Computed values

We ran binary-encounter-Bethe (BEB) theory on G0W0 levels//ωB97X-D3(BJ) on gaseous MgH(NHMe) (name: hydrido(methylamido)magnesium) (remark: not checked against measurements) and found that its total electron-impact ionization cross section at 10 eV is 0.335 Å², its total electron-impact ionization cross section at 12 eV is 1.02 Å², its total electron-impact ionization cross section at 15 eV is 2.35 Å², its total electron-impact ionization cross section at 20 eV is 4.62 Å², its total electron-impact ionization cross section at 30 eV is 7.42 Å² and its total electron-impact ionization cross section at 50 eV is 9.33 Å². We ran binary-encounter-Bethe (BEB) theory on G0W0 levels//ωB97X-D3(BJ) on gaseous PH2(SH) (name: (sulfanyl)phosphine) (remark: not checked against measurements) and found that its total electron-impact ionization cross section at 10 eV is 0.000332 Å², its total electron-impact ionization cross section at 12 eV is 0.689 Å², its total electron-impact ionization cross section at 15 eV is 1.95 Å², its total electron-impact ionization cross section at 20 eV is 4.22 Å², its total electron-impact ionization cross section at 30 eV is 7.09 Å² and its total electron-impact ionization cross section at 50 eV is 8.86 Å². We ran binary-encounter-Bethe (BEB) theory on G0W0 levels//ωB97X-D3(BJ) on gaseous ReO2Br (name: bromodioxorhenium) (remark: not checked against measurements) and found that its total electron-impact ionization cross section at 10 eV is 0.0544 Å², its total electron-impact ionization cross section at 12 eV is 0.310 Å², its total electron-impact ionization cross section at 15 eV is 1.48 Å², its total electron-impact ionization cross section at 20 eV is 4.13 Å², its total electron-impact ionization cross section at 30 eV is 7.65 Å² and its total electron-impact ionization cross section at 50 eV is 10.6 Å². We ran binary-encounter-Bethe (BEB) theory on G0W0 levels//ωB97X-D3(BJ) on gaseous Si(OMe)2 (name: dimethoxosilicon) (remark: not checked against measurements) and found that its total electron-impact ionization cross section at 10 eV is 0.114 Å², its total electron-impact ionization cross section at 12 eV is 0.551 Å², its total electron-impact ionization cross section at 15 eV is 1.80 Å², its total electron-impact ionization cross section at 20 eV is 4.41 Å², its total electron-impact ionization cross section at 30 eV is 8.39 Å² and its total electron-impact ionization cross section at 50 eV is 11.8 Å². When gaseous GeCl3(Me-amd) (name: trichloro(N,N'-dimethylacetamidinato)germane) is calculated with binary-encounter-Bethe (BEB) theory on G0W0 levels//ωB97X-D3(BJ) (remark: not checked against measurements), the total electron-impact ionization cross section at 10 eV is 0.108 Å², the total electron-impact ionization cross section at 12 eV is 1.01 Å², the total electron-impact ionization cross section at 15 eV is 4.25 Å², the total electron-impact ionization cross section at 20 eV is 10.8 Å², the total electron-impact ionization cross section at 30 eV is 20.0 Å² and the total electron-impact ionization cross section at 50 eV is 27.4 Å². When gaseous VO(OEt)3 (name: triethoxooxovanadium) is calculated with binary-encounter-Bethe (BEB) theory on Hartree-Fock orbitals with an ωB97M-V threshold (remark: not checked against measurements), the total electron-impact ionization cross section at 10 eV is 0.0152 Å², the total electron-impact ionization cross section at 12 eV is 0.207 Å², the total electron-impact ionization cross section at 15 eV is 1.41 Å², the total electron-impact ionization cross section at 20 eV is 5.91 Å², the total electron-impact ionization cross section at 30 eV is 13.7 Å² and the total electron-impact ionization cross section at 50 eV is 21.0 Å². We ran binary-encounter-Bethe (BEB) theory on Hartree-Fock orbitals with an ωB97M-V threshold on gaseous MoCl5 (name: molybdenum pentachloride) (remark: not checked against measurements; its ionization threshold is unsure) and found that its total electron-impact ionization cross section at 10 eV is 0.0306 Å² and its total electron-impact ionization cross section at 12 eV is 0.183 Å². We ran binary-encounter-Bethe (BEB) theory on G0W0 levels//ωB97X-D3(BJ) on gaseous InMe2(NH2) (name: amidodimethylindium) (remark: not checked against measurements) and found that its total electron-impact ionization cross section at 10 eV is 0.230 Å², its total electron-impact ionization cross section at 12 eV is 0.983 Å², its total electron-impact ionization cross section at 15 eV is 2.46 Å², its total electron-impact ionization cross section at 20 eV is 5.56 Å², its total electron-impact ionization cross section at 30 eV is 9.85 Å² and its total electron-impact ionization cross section at 50 eV is 13.4 Å². We ran binary-encounter-Bethe (BEB) theory on Hartree-Fock orbitals with an ωB97M-V threshold on gaseous VO(OMe)2 (name: dimethoxooxovanadium) (remark: not checked against measurements; its ionization threshold is unsure) and found that its total electron-impact ionization cross section at 10 eV is 0.0781 Å², its total electron-impact ionization cross section at 12 eV is 0.194 Å², its total electron-impact ionization cross section at 15 eV is 0.991 Å² and its total electron-impact ionization cross section at 20 eV is 3.26 Å². When gaseous As(OMe) (name: methoxoarsenic) is calculated with binary-encounter-Bethe (BEB) theory on G0W0 levels//ωB97X-D3(BJ) (remark: not checked against measurements), the total electron-impact ionization cross section at 10 eV is 0.323 Å², the total electron-impact ionization cross section at 12 eV is 0.834 Å², the total electron-impact ionization cross section at 15 eV is 1.86 Å², the total electron-impact ionization cross section at 20 eV is 3.73 Å², the total electron-impact ionization cross section at 30 eV is 6.39 Å² and the total electron-impact ionization cross section at 50 eV is 8.43 Å². When gaseous SbMe2Ph (name: dimethyl(phenyl)antimony) is calculated with binary-encounter-Bethe (BEB) theory on G0W0 levels//ωB97X-D3(BJ) (remark: not checked against measurements), the total electron-impact ionization cross section at 10 eV is 0.681 Å², the total electron-impact ionization cross section at 12 eV is 2.26 Å², the total electron-impact ionization cross section at 15 eV is 5.31 Å², the total electron-impact ionization cross section at 20 eV is 11.2 Å², the total electron-impact ionization cross section at 30 eV is 19.2 Å² and the total electron-impact ionization cross section at 50 eV is 25.1 Å². We ran binary-encounter-Bethe (BEB) theory on G0W0 levels//ωB97X-D3(BJ) on gaseous Zn(OtBu) (name: (tert-butoxo)zinc) (remark: not checked against measurements) and found that its total electron-impact ionization cross section at 10 eV is 0.261 Å², its total electron-impact ionization cross section at 12 eV is 0.849 Å², its total electron-impact ionization cross section at 15 eV is 2.48 Å², its total electron-impact ionization cross section at 20 eV is 5.99 Å², its total electron-impact ionization cross section at 30 eV is 11.1 Å² and its total electron-impact ionization cross section at 50 eV is 15.5 Å². We ran binary-encounter-Bethe (BEB) theory on G0W0 levels//ωB97X-D3(BJ) on gaseous SiFBrI (name: bromofluoroiodosilyl radical) (remark: not checked against measurements) and found that its total electron-impact ionization cross section at 10 eV is 0.0992 Å², its total electron-impact ionization cross section at 12 eV is 0.887 Å², its total electron-impact ionization cross section at 15 eV is 3.04 Å², its total electron-impact ionization cross section at 20 eV is 6.26 Å², its total electron-impact ionization cross section at 30 eV is 10.3 Å² and its total electron-impact ionization cross section at 50 eV is 13.0 Å². We ran binary-encounter-Bethe (BEB) theory on G0W0 levels//ωB97X-D3(BJ) on gaseous Ti(NMe2)3(O2CH) (name: tris(dimethylamido)(formato)titanium) (remark: not checked against measurements) and found that its total electron-impact ionization cross section at 10 eV is 0.806 Å², its total electron-impact ionization cross section at 12 eV is 2.11 Å², its total electron-impact ionization cross section at 15 eV is 5.34 Å², its total electron-impact ionization cross section at 20 eV is 12.9 Å², its total electron-impact ionization cross section at 30 eV is 24.0 Å² and its total electron-impact ionization cross section at 50 eV is 33.4 Å². When gaseous HfCl3(StBu) (name: (tert-butanethiolato)trichlorohafnium) is calculated with binary-encounter-Bethe (BEB) theory on G0W0 levels//ωB97X-D3(BJ) (remark: not checked against measurements), the total electron-impact ionization cross section at 10 eV is 0.0770 Å², the total electron-impact ionization cross section at 12 eV is 0.728 Å², the total electron-impact ionization cross section at 15 eV is 4.31 Å², the total electron-impact ionization cross section at 20 eV is 11.5 Å², the total electron-impact ionization cross section at 30 eV is 21.1 Å² and the total electron-impact ionization cross section at 50 eV is 28.3 Å². When gaseous SnH3(iPr) (name: trihydrido(isopropyl)tin) is calculated with binary-encounter-Bethe (BEB) theory on G0W0 levels//ωB97X-D3(BJ) (remark: not checked against measurements), the total electron-impact ionization cross section at 10 eV is 0.0267 Å², the total electron-impact ionization cross section at 12 eV is 0.484 Å², the total electron-impact ionization cross section at 15 eV is 2.29 Å², the total electron-impact ionization cross section at 20 eV is 5.89 Å², the total electron-impact ionization cross section at 30 eV is 10.7 Å² and the total electron-impact ionization cross section at 50 eV is 14.0 Å². We ran binary-encounter-Bethe (BEB) theory on G0W0 levels//ωB97X-D3(BJ) on gaseous MoCl4 (name: molybdenum tetrachloride) (remark: not checked against measurements) and found that its total electron-impact ionization cross section at 10 eV is 0.0915 Å², its total electron-impact ionization cross section at 12 eV is 0.354 Å², its total electron-impact ionization cross section at 15 eV is 2.51 Å², its total electron-impact ionization cross section at 20 eV is 7.16 Å², its total electron-impact ionization cross section at 30 eV is 13.0 Å² and its total electron-impact ionization cross section at 50 eV is 17.5 Å².